At the rev-vdW-DF2//r2SCAN+rVV10 level, the etch step (*O)2SiF2 + Cl2(g) → (*O)SiClF2 + *OCl (Cl2 breaking the Si-O back bond; once the site has reacted with 1 HF) on amorphous SiO$_2$ surface bearing 4.1 OH per square nanometer (reacting Si: initial d(Si-F) = 1.57, 1.58 Å, d(Si-O) = 1.60, 1.61 Å, 1.60 Å bond broken, 1.45 nm² supercell) (remark: r2SCAN+rVV10 missed its lab check on barriers; a higher saddle may lie on the way; a lower path may exist; a spin crossing wasn't calculated; one patch of a glass that a learned potential made; one site of one small amorphous model; the surface is metastable, as it has a lower form) shows an energy barrier from the adsorbed reactants to the transition state of 3.08 eV, a transition-state energy relative to the separated reactants of 2.62 eV, an E$_a$ (reverse) of 1.52 eV and an overall energy barrier (largest rise from any state to a later one) of 3.08 eV.

According to rev-vdW-DF2//r2SCAN+rVV10, the etch step *Al + *NH2 + HCl(g) → *Al-Cl + NH3(g) (HCl turning NH2 into NH3; once the site has reacted with 1 HCl) on (10$\bar{1}$0) surface of AlN with one OH bonded to each outermost aluminum atom and one H to each outermost nitrogen atom (lateral cell size: 0.93 nm²) (remark: not checked against measurements; a barrierless path may exist; includes the relief of any strain from the step before; the path doesn't form the gaseous product; the surface is metastable, as it has a lower form) has an energy barrier from the adsorbed reactants to the transition state of 2.90 eV and a transition-state energy relative to the separated reactants of 2.46 eV.

According to r2SCAN+rVV10, the reaction N-H* + B(OEt)3 → N-B(OEt)2* + EtOH (first ligand exchange) on β-Si$_3$N$_4$(0001) functionalized with 6.0 NH$_2$ and 6.0 NH per square nanometer (computational cell spanning 1.50 nm^2) (remark: this method missed its lab check on barriers) has an E$_a$ (from the adsorbed state) of 1.29 eV, a transition-state energy relative to the separated reactants of 0.51 eV, an E(TS) − E(adsorbed products) of 0.95 eV and an effective activation barrier E$_{eff}$ (maximum height of any state above any preceding state, desorption included) of 1.29 eV.

According to r2SCAN+rVV10, the reaction N-H* + Sn(NMe2)4 → N-Sn(NMe2)3* + HNMe2 (first ligand exchange) on Si(100)-2×1 surface with one NH$_2$ and one H per dimer and all NH$_2$ groups aligned on one side of the row (computational cell spanning 1.18 nm^2) (remark: this method missed its lab check on barriers) has an E$_a$ (from the adsorbed state) of 0.48 eV, a transition-state energy relative to the separated reactants of -0.40 eV, an E(TS) − E(adsorbed products) of 0.48 eV and an effective activation barrier E$_{eff}$ (maximum height of any state above any preceding state, desorption included) of 0.48 eV.

According to HSE06-D3(BJ)//r2SCAN+rVV10, the reaction SiCl3* + H* → SiCl2* + HCl(g) (elimination from an adsorbed fragment; the group's Cl leaves with the other site's H) at two bonded surface atoms (Ge-SiCl3 and Ge-H) on otherwise H-covered Ge(110) (1.36 nm² cell) (remark: not checked against measurements; a state with two lone dangling bonds may have a lower, spin-polarized form) has a forward activation energy of 2.54 eV and a ΔE‡_overall, largest rise from any state to a subsequent one, desorption step included of 2.54 eV.

At the r2SCAN+rVV10 level, the reaction H* + H* → H2(g) (recombinative desorption) at two bonded surface atoms (In-H and N-H) on otherwise adsorbate-free InN(10$\bar{1}$0) surface (1.61 nm² simulation cell) (remark: this method missed its lab check on barriers) shows a forward activation energy of 2.44 eV and a reverse activation barrier measured from the adsorbed final state of 0.62 eV.

At the RPBE//r2SCAN+rVV10 level, the etch step *RhBr2 + *Br → RhBr3(g) (the Rh is an adatom, and takes Br from the terrace) on Rh(111) with 4.0×10¹⁴ Br/cm² on its terrace (in-plane supercell area: 0.99 nm2) (remark: not checked against measurements; a higher saddle may lie on the way; its electronic state is in doubt; r2SCAN+rVV10's magnetism here may be an artefact; the saddle may be that of another motion) shows a barrier height of 0.23 eV and a reverse reaction barrier with the products still adsorbed of 0.26 eV.

At the rev-vdW-DF2//r2SCAN+rVV10 level, the reaction H(g) + NH2* → NH* + H2(g) (abstraction by a radical) at a surface C atom on otherwise H-covered diamond(111) (a neighbouring C bears H, 0.88 nm² cell) (remark: r2SCAN+rVV10 missed its lab check on barriers) shows an activation barrier from the adsorbed state of 0.24 eV, a transition-state energy relative to the separated reactants of 0.08 eV, a reverse activation barrier measured from the adsorbed final state of 0.49 eV and a ΔE‡_overall, largest rise from any state to a subsequent one, desorption step included of 0.24 eV.

At the r2SCAN+rVV10 level, the reaction OH* + MeOH → OMe* + H2O (surface group's replacement) on hydroxylated m-HfO$_2$($\bar{1}$11) surface with 2.3 nm⁻² terminal and 2.3 nm⁻² bridging OH (computational cell spanning 1.31 nm^2) (remark: not checked against measurements; the barrier may be largely the molecule's release from another site) shows an E$_a$ (from the adsorbed state) of 0.38 eV, a transition-state energy relative to the separated reactants of -1.11 eV, an E(TS) − E(adsorbed products) of 0.09 eV and an effective activation barrier E$_{eff}$ (maximum height of any state above any preceding state, desorption included) of 1.45 eV.

At the r2SCAN+rVV10 level, the reaction H2S → SH* + H* (dissociative adsorption) on bare (001) surface of monoclinic WO$_3$ (1.08 nm² simulation cell) (remark: this method missed its lab check on barriers) shows an activation barrier from the adsorbed state of 0.95 eV, a transition-state energy relative to the separated reactants of 0.07 eV, an energy barrier of the reverse step of 0.01 eV and an overall energy barrier (largest rise from any state to a later one) of 0.95 eV.

At the HSE06-D3(BJ)//r2SCAN+rVV10 level, the reaction O-H* + HfCp(NMe2)3 → O-Hf(C5H5)(NMe2)2* + HNMe2 (first ligand exchange) on a-InGaZnO$_4$ slab with a surface OH concentration of 6.9 per nm² (computational cell spanning 1.16 nm^2) (remark: r2SCAN+rVV10 missed its lab check on barriers; a barrierless path may exist; a higher saddle may lie on the way; one patch of a glass that a learned potential made) shows an E$_a$ (from the adsorbed state) of 1.24 eV, a transition-state energy relative to the separated reactants of -1.25 eV, an E(TS) − E(adsorbed products) of 0.99 eV and an effective activation barrier E$_{eff}$ (maximum height of any state above any preceding state, desorption included) of 1.24 eV.

At the rev-vdW-DF2//r2SCAN+rVV10 level, the etch step (*Si)3CH + HF(g) → (*Si)3CF + H2(g) (HF replacing H) on hydrogen-terminated 4H-SiC(000$\bar{1}$) with one C-H bond per top-layer C atom (lateral cell size: 0.98 nm²) (remark: r2SCAN+rVV10 missed its lab check on barriers; on the hexagonally stacked one of this polytype's two terraces) shows an energy barrier from the adsorbed reactants to the transition state of 3.68 eV, a transition-state energy relative to the separated reactants of 3.52 eV and an E(TS) − E(adsorbed products) of 2.33 eV.

At the r2SCAN+rVV10 level, the reaction PHC(CH3)3* → PH* + H* + CH2C(CH3)2(g) (β-hydride elimination; the group's β H atom goes to a surface As atom that is three or more bonds from its site) at two bonded surface atoms (Ga-PHC(CH3)3 and As-H) on otherwise adsorbate-free GaAs(110) surface (1.35 nm² simulation cell) (remark: not checked against measurements; a higher saddle may lie on the way) shows a forward activation energy of 2.54 eV and a backward barrier from an intermediate of 1.28 eV.

According to ωB97M-V//r2SCAN+rVV10, the ligand transfer F* + SiCl3(CH3) → Cl* + SiFCl2(CH3), which hands Cl to a top Zr atom (originally bonded to 6 F) on β-ZrF4(-111) (1.80 nm² cell) (remark: r2SCAN+rVV10 missed its lab check on barriers) has an intrinsic activation energy (relative to the adsorbed reactant) of 1.03 eV, a transition-state energy relative to the separated reactants of 0.39 eV, a reverse reaction barrier with the products still adsorbed of 1.26 eV and a max_(i<j) (E$_j$ − E$_i$) along the reaction path, including desorption of 1.03 eV.

At the rev-vdW-DF2//r2SCAN+rVV10 level, the ligand transfer F* + AlCl2(CH3) → Cl* + AlFCl(CH3), which hands Cl to a top Sn atom (originally bonded to 5 O and 1 F) on fluorinated (110)-oriented rutile SnO$_2$ with a surface fluorine concentration of 9.3 atoms nm⁻² (in-plane supercell area: 1.29 nm2) (remark: r2SCAN+rVV10 missed its lab check on barriers; a lower path may exist; sensitive to the slab's thickness) shows an intrinsic activation energy (relative to the adsorbed reactant) of 0.12 eV, a transition-state energy relative to the separated reactants of -1.04 eV and a reverse reaction barrier with the products still adsorbed of 0.50 eV.

According to r2SCAN+rVV10, the reaction F* + SiF3* → SiF4 (ligand's removal by a reducing agent's fragment; following SiF4 → SiF3* + F*; the grafted Si is bonded to one Al of the surface) on bare Al(111) facet (1.10 nm² simulation cell) (remark: not checked against measurements; the reference surface isn't in its lowest form) has a forward activation energy of 0.37 eV.

According to HSE06-D3(BJ)//r2SCAN+rVV10, the ligand transfer F* + TaCl5 → Cl* + TaFCl4, which hands Cl to a top Al atom (originally bonded to 3 O and 3 F) on fluorinated alpha-Al$_2$O$_3$(0001), 15.3 F/nm² (in-plane supercell area: 1.37 nm2) (remark: r2SCAN+rVV10 missed its lab check on barriers; a lower path may exist; a surface atom is also pulled from its site) has an intrinsic activation energy (relative to the adsorbed reactant) of 2.36 eV, a transition-state energy relative to the separated reactants of 1.81 eV and a backward barrier from an intermediate of 0.34 eV.

According to RPBE//r2SCAN+rVV10, the reaction SbH* → Sb* + H* (decomposition of an adsorbed fragment; the group's H moves to a surface Ge atom that is bonded to its site) bridging neighbouring atoms of two dimers in one row (Si and Si) on otherwise clean Si0.5Ge0.5(001)-2×1, strained to the lattice of Si (−2.0%) (2.36 nm² cell) (remark: r2SCAN+rVV10 missed its lab check on barriers; one random arrangement of the alloy; the reference surface relaxed to a lower form) has a forward activation energy of 0.65 eV and an energy barrier of the reverse step of 0.57 eV.

At the RPBE//r2SCAN+rVV10 level, the etch step *OH + *OH → *O + H2O(g) (H2O forming from OH and a neighbouring OH; once the site has reacted with 2 HF) on pristine monoclinic ZrO$_2$($\bar{1}$11) (in-plane supercell area: 1.33 nm2) (remark: not checked against measurements; the initial surface may have a lower form) shows a barrier height of 1.45 eV and a reverse reaction barrier with the products still adsorbed of 0.54 eV.

According to rev-vdW-DF2//r2SCAN+rVV10, the etch step (*N)(*O)2SiF + HCl(g) → (*N)(*O)SiClF + *OH (HCl breaking the Si-O back bond) on amorphous Si$_2$N$_2$O with surface concentrations [NH$_2$] = 1.7 nm⁻², [OH] = 3.4 nm⁻² and [NH] = 3.4 nm⁻² (reacting Si with initial Si–F 1.59 Å, Si–O 1.62 and 1.62 Å and Si–N 1.70 Å, 1.62 Å bond cleaved, 1.18 nm² supercell) (remark: r2SCAN+rVV10 missed its lab check on barriers; a proton is already shared or passed in the adsorbed state; its edge-sharing tetrahedra may be unusually reactive; one patch of a glass that a learned potential made; one site of one small amorphous model; the surface is metastable, as it has a lower form) has an energy barrier from the adsorbed reactants to the transition state of 1.34 eV.

According to rev-vdW-DF2//r2SCAN+rVV10, the reaction N2H4 → NHNH2* + H* (dissociative adsorption) on bare Ag(111) facet (1.15 nm² simulation cell) (remark: r2SCAN+rVV10 missed its lab check on barriers) has an activation barrier from the adsorbed state of 1.69 eV, a transition-state energy relative to the separated reactants of 1.11 eV and an energy barrier of the reverse step of 0.28 eV.

According to rev-vdW-DF2//r2SCAN+rVV10, the reaction H2O(g) → OH* + H* (dissociative adsorption; OH goes to the Sn atom and H to the Ge atom) at the two atoms of one dimer (bare Ge and bare Sn) on otherwise H-covered Ge(001) with a (2×1) reconstruction (2.56 nm² simulation cell) (remark: r2SCAN+rVV10 missed its lab check on barriers) has an activation barrier from the adsorbed state of 1.06 eV, a transition-state energy relative to the separated reactants of 0.57 eV and an energy barrier of the reverse step of 1.21 eV.

At the r2SCAN+rVV10 level, the reaction PH2C(CH3)3(g) → PHC(CH3)3* + H* (dissociative adsorption; PHC(CH3)3 goes to the Ga atom and H to the P atom) at the two atoms of one dimer (bare Ga and bare P) on clean GaP (001) 2×4 mixed-dimer structure (computational cell spanning 2.36 nm^2) (remark: this method missed its lab check on barriers) shows an E$_a$ (from the adsorbed state) of 1.07 eV, a transition-state energy relative to the separated reactants of -0.06 eV and an E$_a$ (reverse) of 0.99 eV.